Computed values

Task: estimate the LDA result for barium disilicide (BaSi2) [P4332, #212] ((111) in-plane biaxial strain of +2%).
Answer: elastic strain energy 8.064 meV/atom and avg. in-plane stress (+ = tension) 2.584 GPa

Task: estimate the r2SCAN result for 2H-silver aluminate ((0001) in-plane biaxial strain of +2%).
Answer: elastic strain energy 9.794 meV/atom and avg. in-plane stress (+ = tension) 7.137 GPa

Task: estimate the PBEsol result for AcSCl [F-43m, #216] (+1% (111) biaxial strain, out-of-plane dimension fixed).
Answer: elastic strain energy 2.104 meV/atom and avg. in-plane stress (+ = tension) 1.272 GPa

Q: What does r2SCAN give for ordered Hg0.25Zn0.75S0.75Te0.25 [R3m, #160] (+1.6% [1-100] uniaxial strain)?
A: The elastic strain energy is 0.887 meV/atom and the uniaxial stress σ (positive in tension) is 0.964 GPa.

Q: What does r2SCAN give for TiNiGe [Pnma, #62] (+2% [010] uniaxial strain)?
A: The elastic strain energy is 3.141 meV/atom and the uniaxial stress σ (positive in tension) is 3.697 GPa.

Task: estimate the MACE-MPA-0 (machine-learned potential) result for B3 beryllium sulfide (+2% (111) biaxial strain, out-of-plane dimension fixed).
Answer: elastic strain energy 8.944 meV/atom and avg. in-plane stress (+ = tension) 4.621 GPa

Task: estimate the SevenNet-0 (machine-learned potential) result for tetragonal rutile vanadium dioxide ((110) in-plane biaxial strain of -0.75%).
Answer: elastic strain energy 2.637 meV/atom and avg. in-plane stress (+ = tension) -2.995 GPa

Q: What does MACE-MPA-0 (machine-learned potential) give for ordered BaZr0.5Ti0.5O3 [Fm-3m, #225] (+1.5% [111] uniaxial strain)?
A: The elastic strain energy is 2.218 meV/atom and the uniaxial stress σ (positive in tension) is 3.315 GPa.

Q: What does PBEsol give for MgCd3S3Se [P3m1] (+1.2% biaxial strain in the (0001) plane)?
A: The elastic strain energy is 1.983 meV/atom and the avg. in-plane stress (+ = tension) is 1.052 GPa.

Task: estimate the PET-OMat-S (machine-learned potential) result for WRh [Pmma, #51] (+2.4% (010) biaxial strain, out-of-plane dimension fixed).
Answer: elastic strain energy 33.26 meV/atom and avg. in-plane stress (+ = tension) 14.21 GPa

Q: What does r2SCAN+D3(BJ)-ATM give for In4AsPSb2 [I-4] (+2% uniaxial strain along [001])?
A: The elastic strain energy is 1.811 meV/atom and the uniaxial stress σ (positive in tension) is 0.975 GPa.

Q: What does PET-MAD-S 1.6+D3(BJ) (machine-learned potential) give for HfSSe [P3m1, #156] ((0001) in-plane biaxial strain of -4.5%)?
A: The elastic strain energy is 46.98 meV/atom and the avg. in-plane stress (+ = tension) is -7.462 GPa.

Q: What does r2SCAN give for CaMgPH [R-3m, #166] ((11-20) in-plane biaxial strain of +2%)?
A: The elastic strain energy is 4.861 meV/atom and the avg. in-plane stress (+ = tension) is 2.035 GPa.

Task: estimate the SevenNet-l3i5 (machine-learned potential) result for Sr2MnO4 [I4/mmm, #139] ((100) in-plane biaxial strain of +1.2%) (remark: not the ground state).
Answer: elastic strain energy 2.268 meV/atom and avg. in-plane stress (+ = tension) 2.214 GPa

Q: What does PBEsol give for CsPb2F5 [I4/mmm, #139] (-0.8% [100] uniaxial strain)?
A: The elastic strain energy is 0.289 meV/atom and the uniaxial stress σ (positive in tension) is -0.597 GPa.

Task: estimate the r2SCAN-L result for tetragonal yttrium niobate [I41/a, #88] ((001) in-plane biaxial strain of +0.8%).
Answer: elastic strain energy 1.329 meV/atom and avg. in-plane stress (+ = tension) 2.577 GPa

Task: estimate the PET-OMat-S+D3(BJ) (machine-learned potential) result for germanium ditelluride (GeTe2) [Fdd2, #43] ((001) in-plane biaxial strain of -1.5%).
Answer: elastic strain energy 1.685 meV/atom and avg. in-plane stress (+ = tension) -0.508 GPa

Task: estimate the GFN1-xTB (tight binding) result for ordered In0.25Ga0.75P0.75As0.25 [R3m, #160] ((0001) in-plane biaxial strain of -1.5%).
Answer: elastic strain energy 4.536 meV/atom and avg. in-plane stress (+ = tension) -2.112 GPa

Q: What does MACE-MPA-0 (machine-learned potential) give for Nb2Pd3 [Immm, #71] (+1.5% [010] uniaxial strain)?
A: The elastic strain energy is 1.681 meV/atom and the uniaxial stress σ (positive in tension) is 2.270 GPa.

Task: estimate the EAM (force field) result for WPd2 [Immm, #71] (+3% (001) biaxial strain, out-of-plane dimension fixed).
Answer: elastic strain energy 33.41 meV/atom and avg. in-plane stress (+ = tension) 10.12 GPa

Task: estimate the r2SCAN+D3(BJ)-ATM result for ordered In0.4Ga0.6P0.8Sb0.2 [R3m, #160] ((0001) in-plane biaxial strain of -1.6%).
Answer: elastic strain energy 6.125 meV/atom and avg. in-plane stress (+ = tension) -2.636 GPa

Task: estimate the PBEsol result for magnesium cyanamide (MgCN2) [P63/mmc, #194] (+4.5% [1-100]/[0001] shear strain).
Answer: elastic strain energy 0.238 meV/atom and tangential stress 0.213 GPa

Q: What does r2SCAN give for ScGaZnO4 [R3m, #160] ((0001) in-plane biaxial strain of +0.75%)?
A: The elastic strain energy is 1.207 meV/atom and the avg. in-plane stress (+ = tension) is 2.253 GPa.

Q: What does N12 give for Ba2Tl2O5 [Ima2] (+2.4% biaxial strain in the (001) plane)?
A: The elastic strain energy is 7.764 meV/atom and the avg. in-plane stress (+ = tension) is 3.020 GPa.